Calculated properties

1. TiCl4 in C2/c: r²SCAN (remark: doubtful: it includes the strain energy of another functional's geometry) ΔH_f -1.80 eV/atom
2. delta-niobium nitride: WC density of states within about 0.4 eV of the Fermi energy 0.444 states/eV per atom
3. wolframite nickel tungstate(001) surface, t_film = 7.4 Å: HSE VBM depth below vacuum 7.87 eV
4. nickel gallium sulfide, sheet: GGA-PBEsol density of states within about 0.4 eV of the Fermi energy 0.354 states/eV per atom, degree of spin polarisation around E_F -24.50 %, largest on-site spin moment 0.946 μ_B